crystal; symmetry; theory; result; observed
CsSbH2; Amm2; HSE06; "calculated least direct gap 1.91 eV; calculated band gap with spin-orbit coupling 1.42 eV"; -
Ac3AlO6; Cmc2_1, No. 36; HSE06; "calculated least direct gap 5.15 eV; calculated band gap with spin-orbit coupling 5.05 eV"; -
Li3HfSnN3; P3m1; HSE06; calculated least direct gap 1.92 eV; -
LaYbYHfSe6; R3, No. 146; HSE06; "calculated least direct gap 1.72 eV; calculated band gap with spin-orbit coupling 1.12 eV"; -
NbNiAl; F-43m, No. 216; r²SCAN; calculated least direct gap 0.11 eV; -
YPaO4; C2/m; HSEsol; "calculated least direct gap 4.55 eV; density 8.49 g/cm³; energy above competing phases 15 meV/atom"; -
RbTlMgSnO4; I-4; HSE06; "calculated least direct gap 4.21 eV; density 5.66 g/cm³; energy above competing phases 95 meV/atom"; -
Th5N6F2; R-3m; HSE06; "calculated least direct gap 3.09 eV; calculated band gap with spin-orbit coupling 2.60 eV"; -
YBiO2Cl2; Pmm2, No. 25; PBE0; "calculated least direct gap 5.45 eV; density 5.69 g/cm³"; -
InRh(BO3)2; R-3; HSE06; calculated least direct gap 4.10 eV; -
RbKSe; F-43m, No. 216; HSE06; calculated least direct gap 3.03 eV; -
Hf3TiO2(AsO4)4; Cm, No. 8; HSE06; "calculated least direct gap 5.20 eV; calculated band gap with spin-orbit coupling 5.08 eV"; -
K2CuGaAs2; P4_2/m, No. 84; HSE06; calculated least direct gap 2.04 eV; -
wurtzite beryllium telluride; -; HSE06; "calculated least direct gap 3.55 eV; calculated band gap with spin-orbit coupling 2.56 eV; density 5.08 g/cm³; energy above competing phases 6 meV/atom"; "BeTe (F-43m): smallest direct gap 4.2 eV, band gap 2.8 eV; BeTe (zincblende, F-43m): density 5.09 g/cm³ (calculated (X-ray) density)"
silicon(IV) sulfide; P4_2/nmc, No. 137; PBEsol; calculated least direct gap 1.92 eV; -
potassium bismuthate; Pn-3, No. 201; HSE06; "calculated least direct gap 2.18 eV; calculated band gap with spin-orbit coupling 2.15 eV"; KBiO3 (phase not stated): band gap 2.04 eV
TiGe2O6; Pnnm, No. 58; HSE06; "calculated least direct gap 3.05 eV; calculated band gap with spin-orbit coupling 3.05 eV"; -
(As2H4)(H2S)6(As4S4)4; P1, No. 1; HSE06; calculated least direct gap 2.70 eV; -
Ta4Co5Sb5; I-4, No. 82; HSE06; calculated least direct gap 1.87 eV; -
SbB3O6; R3, No. 146; HSE06; "calculated least direct gap 6.42 eV; calculated band gap with spin-orbit coupling 6.16 eV; density 3.16 g/cm³; energy above competing phases 13 meV/atom"; -
LiLa2RuO6; P2_1/c, No. 14; HSE06; "calculated least direct gap 2.57 eV; density 6.52 g/cm³; energy above competing phases -44 meV/atom"; -
Ga5O7(OH); P6_3mc, No. 186; HSE06; "calculated least direct gap 4.36 eV; calculated band gap with spin-orbit coupling 4.36 eV"; -
GeSi4C5; P2_1, No. 4; HSE06; "calculated least direct gap 3.38 eV; calculated band gap with spin-orbit coupling 3.21 eV"; -
KGaTi2O6; Cmcm, No. 63; HSE06; calculated least direct gap 4.91 eV; -